DFT results

At the r²SCAN+SOC level, Cd replacing Zn in Mg3Zn2 (space group C2/m, no. 12) (1-in-12 replacement) (remark: doubtful: it includes the strain energy of another functional's geometry) shows a substitution energy of 0.11 eV. According to DFT (PBEsol), Ni replacing Rh in Mg2RhSn (space group P6_3/mmc, no. 194) (1-in-8 replacement) has a density of states within about 0.4 eV of the Fermi level of 0.352 states/eV per atom. According to DFT (PBEsol), Nb replacing Ti in ZrTiB4 (space group P6/mmm, no. 191) (25% Nb substitution) has a density of states within about 0.4 eV of the Fermi level of 0.158 states/eV per atom. According to HSE06 hybrid DFT, the (0 0 1) facet of trimanganese silicide (Mn3Si) (space group Pmmn, no. 59) (4.2 Å thick) (remark: doubtful: the cells may differ in a second way, such as a distortion that only some of them made, so their differences needn't come from the stated change) has a density of states within about 0.2 eV of the Fermi level of 0.346 states/eV per atom, a spin polarisation near the Fermi level of 25.47 % and a largest spin moment on one atom of 3.934 μB. At the DFT (PBEsol) level, the (0 1 0) facet of scandium orthovanadate (ScVO4) (space group P2/c, no. 13) (5.2 Å thick) shows a surface energy of 0.17 J/m². At the HSE06 hybrid DFT level, a (100) thin film of Zn2In3 (roughly 11 Å in thickness, outermost In sites occupied by Al) shows a work function of 4.31 eV. At the r2SCAN meta-GGA level, Sc replacing Ba in scheelite-type barium tungsten oxide (1-in-8 replacement) shows a mean distance from the doped site to its 8 nearest neighbours of 2.491 Å and a change in volume per atom of -4.241 %. According to TM, Fe substituting for Co (site 6 of 6) in Co3Pd2 (space group P3m1) (5.56% Fe) has a density of states within about 0.4 eV of the Fermi level of 0.869 states/eV per atom, a spin polarisation near the Fermi level of -61.07 %, a net spin moment of the cell of 37.09 μB and a largest spin moment on one atom of 2.981 μB. At the DFT (PBEsol) level, Zr3ZnIn2 (space group P4/mmm) shows a lowest optical phonon at the zone centre (negative if imaginary) of 75.39 cm⁻¹. At the HSE06 hybrid DFT level, a (11-20) thin film of HgAsP (thickness t ≈ 9 Å (ordered-cell indices), Bi substitution at the outermost P sites) shows an electron affinity of 4.06 eV. At the DFT (PBEsol) level, a neutral H interstitial in CaPt3B (space group P-6m2, no. 187) (30-atom host supercell, chemical potentials taken from the elemental phases) shows a formation energy of 0.36 eV. According to r2SCAN meta-GGA, Ba replacing K (site 1 of 2) in K3Ta2PbO9 (space group P-3m1, no. 164) (1-in-6 replacement) has a lattice constant a of 5.774 Å, a lattice constant c of 7.111 Å, a mean distance from the doped site to its 12 nearest neighbours of 2.862 Å and a change in volume per atom of 0.671 %. At the r2SCAN meta-GGA level, the (0 0 1) facet of BaAuGa (space group P2_13, no. 198) (10.4 Å thick) shows a work function of 2.76 eV. At the TASK level, a neutral Ga vacancy (site 1 of 2) in MgGa2Se2Te2 (space group P1, no. 1) (35-atom supercell) shows a net spin moment of the cell of 0.995 μB and a largest spin moment on one atom of 0.365 μB. According to HSE06 hybrid DFT, a neutral Kr interstitial in BaCa (space group R-3m) (32-atom cell) has a density of states within about 0.4 eV of the Fermi level of 1.115 states/eV per atom. According to r2SCAN meta-GGA, Mg8Ta3NbO18 (space group P3) has an energy of mixing from Mg4Ta2O9 and Mg4Nb2O9 in the P-3c1 structure of -0.165 meV/atom.